Simulation summary

compound	symmetry	case	method	remark	result
CrF₆Hf	I4/mmm	spins alternating (110) planes	PBEsol+U	doubtful: it includes the strain energy of another functional's geometry	energy difference ΔE relative to the ferromagnetically initialised solution 0.76 meV per Cr atom
AlBi₂In₄P₃	I4̄m2	-	PBEsol	-	mean atomic volume 29 Å³/atom
AlMn	P4/mmm	+1.2% biaxial strain in the (001) plane	PBEsol	not the ground state	perpendicular strain ε_⊥ along the (001) normal -1.517 %
HfSi₄TiW₂	Pmmm	-	HSE06	doubtful: it includes the strain energy of another functional's geometry	formation energy from the elements -0.2 eV per atom